| Compound | Space group | Case | Method | Result |
|---|---|---|---|---|
| TiSi (titanium monosilicide) | Pnma, No. 62 | manganese-for-titanium substitution | r2SCAN | q_Bader(Mn) 0.56 e; Mn site moment, m(Mn) 3.21 μB; defect relaxation volume -1.5 Å3; shortest Mn-Si interatomic distance 2.53 Å; shortest Mn-Ti interatomic distance 3.18 Å |
| HfC (hafnium carbide) | Fm-3m, No. 225 | vacancy-mediated migration of manganese, Hf-site substitutional–vacancy pair, vacancy also on the Hf site | r2SCAN | QTAIM (Bader) net atomic charge of Mn at the saddle point 0.93 e; transition-state manganese magnetic moment 2.63 μB; transition-state relaxation volume 5.5 Å3; shortest Mn–C separation in the transition-state geometry 1.86 Å |